{"compound": "the gas-phase protolysis TaH(NH2)2Cp2 + NH3 → Ta(NH2)3Cp2 + H2", "method": "ωB97M-V//ωB97X-D3(BJ)", "remark": "this method missed its lab check on transition metals' reaction enthalpies", "enthalpy change of the reaction at 298 K [kJ mol⁻¹]": -4.7, "Gibbs free energy of reaction at 100 °C and 1 bar [kJ mol⁻¹]": 1.5, "Gibbs free energy of reaction at 200 °C and 1 bar [kJ mol⁻¹]": 2.5, "Gibbs free energy of reaction at 300 °C and 1 bar [kJ mol⁻¹]": 3.1, "Gibbs free energy of reaction at 400 °C and 1 bar [kJ mol⁻¹]": 3.2}
{"compound": "gaseous GeH3(SiH3)", "system": "name: (silyl)germane", "method": "G0W0@ωB97X-D3(BJ)//ωB97X-D3(BJ)", "vertical ionization energy from occupied level 1 (counted from the HOMO, degenerate levels as one) [eV]": 10.6, "vertical ionization energy from occupied level 2 (counted from the HOMO, degenerate levels as one) [eV]": 12.2, "vertical ionization energy from occupied level 3 (counted from the HOMO, degenerate levels as one) [eV]": 13.0, "vertical ionization energy from occupied level 4 (counted from the HOMO, degenerate levels as one) [eV]": 17.4, "vertical ionization energy from occupied level 5 (counted from the HOMO, degenerate levels as one) [eV]": 19.1}